Simulation summary

formula  system  theory  remark  C_Q (e²qQ/h) of ¹⁷O [MHz]  EFG asymmetry parameter η
amorphous InGaZnO4  O atom (bonded to 2 In and 1 Ga; to 2 In, 1 Ga and 1 Zn without the defect; 2.95 Å from the defect) at an O vacancy (charge 0; the missing O was bonded to 2 Ga and 1 Zn; nearest metals Ga at 1.1 Å, Zn at 2.1 Å, Ga at 2.8 Å, Ga at 3.0 Å and Ga at 3.2 Å)  DFT (r2SCAN)  such values missed their lab check; a learned potential made the glass  3.44  0.28